First-principles data

HSE06 on r²SCAN geometries run on In-Ga-Zn oxide (amorphous, 1:1:4 metal atomic ratio), O atom (neighbours Ga at 1.88 Å (which has 3 O), Zn at 1.95 Å (4 O), Zn at 2.01 Å (4 O), In at 2.39 Å (5 O); 2.67 Å from the defect) at an O vacancy holding one H (charge -1; as H on metal; the missing O was bonded to 1 In, 1 Ga and 1 Zn; nearest metals Ga at 2.0 Å, In at 2.1 Å, Zn at 2.4 Å, In at 3.2 Å and Zn at 3.5 Å) (remark: such values missed their lab check; a learned potential made the glass; it may ionize in a larger cell; metals trap two of the electrons, and in HSE06 such forms are almost never as stable as charge +1) finished: quadrupole coupling C_Q of ¹⁷O = -2.28 MHz, field-gradient asymmetry η = 0.14
r2SCAN run on amorphous In-Ga-Zn oxide (In:Ga:Zn = 2:1:1), O atom (bonded to 3 In and 1 Ga; 2.83 Å from the defect) at an O vacancy holding two H (charge 0; as two H on metals; the missing O was bonded to 3 In and 1 Zn; nearest metals In at 2.0 Å, In at 2.2 Å, In at 2.3 Å, Zn at 3.1 Å and Ga at 3.6 Å) (remark: such values missed their lab check; a learned potential made the glass) finished: quadrupole coupling C_Q of ¹⁷O = -1.84 MHz, field-gradient asymmetry η = 0.49